Calculated properties

nitrided SiO2 on the (0001) and (000-1) faces of 4H-SiC, O vacancy (charge 0; 5.4 Å into the amorphous SiO2 from the interface at the C face (000-1) of 4H-SiC; nearest its centre are Si at 1.4 Å, Si at 1.4 Å and O at 2.2 Å) in a stack / PBEsol on HSE06 geometries (remark: atoms' shifts narrowly missed their lab check; one small model of the interface) / defect-induced initial-state Si 2p binding-energy shift averaged over 2 atoms 1.4 Å from the defect center: 0.08 eV / initial-state O 1s binding energy shift due to the defect, for a single atom 2.2 Å from the defect centre: 0.12 eV / initial-state O 1s binding energy shift due to the defect, for a single atom 2.4 Å from the defect centre: 0.12 eV / initial-state O 1s binding energy shift due to the defect, for a single atom 2.5 Å from the defect centre: 0.13 eV / defect-induced initial-state O 1s binding-energy shift averaged over 2 atoms 2.6 Å from the defect center: -0.02 eV / initial-state O 1s binding energy shift due to the defect, for a single atom 2.7 Å from the defect centre: 0.04 eV
Si4O5N2/Si(001), O vacancy with added 2 F (charge 0; 1.5 Å into the amorphous Si4O5N2 from the interface; nearest its centre are Si at 1.2 Å, F at 1.4 Å and O at 1.6 Å) in a stack / PBEsol on HSE06 geometries (remark: atoms' shifts narrowly missed their lab check; one small model of the interface) / initial-state Si 2p binding energy shift due to the defect, for a single atom 1.2 Å from the defect centre: 0.11 eV / initial-state O 1s binding energy shift due to the defect, for a single atom 1.6 Å from the defect centre: -0.06 eV / initial-state O 1s binding energy shift due to the defect, for a single atom 1.7 Å from the defect centre: -0.01 eV / initial-state N 1s binding energy shift due to the defect, for a single atom 2.3 Å from the defect centre: -0.11 eV / initial-state Si 2p binding energy shift due to the defect, for a single atom 2.9 Å from the defect centre: 0.11 eV / initial-state Si 2p binding energy shift due to the defect, for a single atom 3.0 Å from the defect centre: -0.03 eV